DFT results

HfTiS4 (space group C2/m), sheet, 2 layers
functional: rVV10
remark: doubtful: the cells may differ in a second way, such as a distortion that only some of them made, so their differences needn't come from the stated change
conduction band minimum below the vacuum level: 5.82 eV

trigonal Ta2Hf3S3Se7 (space group P3m1, No. 156)
functional: r²SCAN+D3(BJ)
electronic density of states near the Fermi level (within about 0.4 eV): 0.310 states/eV per atom

orthorhombic yttrium iridium germanide YIrGe(010) slab (space group Pnma, No. 62), 4.3-Å-thick slab
functional: HISS
remark: doubtful: it includes the strain energy of another functional's geometry
surface energy σ: 1.63 J/m²

wolframite-type scandium tantalate, substitutional zinc impurity at the scandium site (ZnSc), 1 of 4 replaced
functional: HSE06
calculated largest eigenvalue gap in the neighborhood of the Fermi level: 5.064 eV
calculated HOMO-LUMO gap: 0.000 eV
net μ_spin per cell: 1 Bohr magnetons
largest local spin magnetic moment μ_spin: 0.218 Bohr magnetons